First-principles data

Si(111) with every top Si atom bearing a single H, etch step (*Si)SiH2F + HCl(g) → *SiH + SiH2ClF(g) (HCl breaking the last Si-Si back bond), 1.15 nm² cell; transition-state theory on rev-vdW-DF2//r2SCAN+rVV10 (remark: r2SCAN+rVV10 missed its lab check on barriers); log10(rate/s⁻¹) per free site, from the gas at 1 Torr and 25 °C -14.2; log10(rate/s⁻¹) per free site, from the gas at 1 Torr and 250 °C -7.2; log10(rate/s⁻¹) per free site, from the gas at 1 Torr and 600 °C -3.3; base-10 logarithm of the forward rate constant in s⁻¹ at 25 °C, with the adsorbed state as the initial state -7.9; base-10 logarithm of the forward rate constant in s⁻¹ at 250 °C, with the adsorbed state as the initial state 0.3